Calculated properties

transition-state theory on PBEsol with r2SCAN+rVV10's prefactor gives a single Pt adatom at a type-A step edge (square microfacet) of Ag(111) (remark: the same calculation in r2SCAN+rVV10 missed its lab check on barriers; the adatom is metastable, as it's lower once it enters or rearranges the surface) a rate per path of descending the step by a hop (25 °C) of 2.8e-05 s⁻¹, a rate per path of descending the step by a hop (100 °C) of 0.066 s⁻¹, a rate per path of descending the step by a hop (250 °C) of 450 s⁻¹ and a rate per path of descending the step by a hop (400 °C) of 60000 s⁻¹. r2SCAN+rVV10 gives a free-standing (001) slab of polar orthorhombic (Pca21) Hf₀.₅Zr₀.₅O₂ with 6 cation layers (polar axis c, Hf and Zr in alternate planes, 1×2 cell, with 2 × (OH⁻ added on the positive face and H⁺ added on the negative face), doped with 1 La for Hf and 1 F for O per 53 Å² cell, dopants in the middle layers) (remark: not checked against measurements; includes a lasting rearrangement of the host; sensitive to the arrangement of H; the k-mesh can miss a band edge) an ionisation energy (polarization's positive face) of 6.80 eV, an ionisation energy (polarization's negative face) of 5.49 eV, an electron affinity (polarization's positive face) of 3.06 eV, an electron affinity (polarization's negative face) of 1.75 eV and a theoretical band gap (counting any surface states) of 3.73 eV.